Crystal	Symmetry	System	Functional	Result
orthorhombic tantalum(V) oxide	Cmmm, no. 65	+5.4% shear strain between [100] and [010]	GGA-PBEsol	strain energy per atom 1.632 meV/atom; τ 0.774 GPa
tetragonal Al4NP2Sb	P-4m2, no. 115	+1.6% biaxial strain in the (110) plane, other dimensions held	r2SCAN+SOC	strain energy per atom 6.179 meV/atom; ⟨σ∥⟩ (tension positive) 3.131 GPa
monoclinic niobium diarsenide	C2/m, no. 12	+1.5% biaxial strain in the (001) plane, other dimensions held	r2SCAN meta-GGA	strain energy per atom 8.198 meV/atom; ⟨σ∥⟩ (tension positive) 4.634 GPa
tetragonal At2Cl2Cs2Pb	I4/mmm, no. 139	+2% uniaxial strain along [110], other dimensions held	PET-MAD-S 1.6 (machine-learned potential)	strain energy per atom 1.591 meV/atom; stress along the uniaxial loading direction (positive for tension) 0.548 GPa
tetragonal AgLaSi	I41md, no. 109	+1.2% biaxial strain in the (001) plane	PET-MAD-S 1.6 (machine-learned potential)	strain energy per atom 2.372 meV/atom; ⟨σ∥⟩ (tension positive) 1.339 GPa
KSrRhF6	P312	+0.5% biaxial strain in the (11-20) plane	DFT-LDA	strain energy per atom 0.152 meV/atom; ⟨σ∥⟩ (tension positive) 0.302 GPa
trigonal O6PtSrTe	P312, no. 149	-1.5% biaxial strain in the (0001) plane	r2SCAN+D3(BJ)	strain energy per atom 5.586 meV/atom; ⟨σ∥⟩ (tension positive) -4.263 GPa
ZnCd2C3N6	C2/m	+1% biaxial strain in the (010) plane	PET-MAD-S 1.6 (machine-learned potential)	strain energy per atom 1.603 meV/atom; ⟨σ∥⟩ (tension positive) 2.072 GPa
monoclinic O8Sc4Ti	C2/m, no. 12	-1.5% biaxial strain in the (010) plane	MACE-MPA-0 (machine-learned potential)	strain energy per atom 4.133 meV/atom; ⟨σ∥⟩ (tension positive) -3.514 GPa
Ba3HfZrTiO9	P3m1	+2% biaxial strain in the (0001) plane, other dimensions held	vdW-DF2	strain energy per atom 12.09 meV/atom; ⟨σ∥⟩ (tension positive) 6.462 GPa
tetragonal C2SiTi	P-4m2, no. 115	-1% uniaxial strain along [001]	MACE-MPA-0 (machine-learned potential)	strain energy per atom 0.534 meV/atom; stress along the uniaxial loading direction (positive for tension) -1.447 GPa
CaAg2	Imma	+3% biaxial strain in the (010) plane	MACE-MPA-0 (machine-learned potential)	strain energy per atom 12.23 meV/atom; ⟨σ∥⟩ (tension positive) 2.603 GPa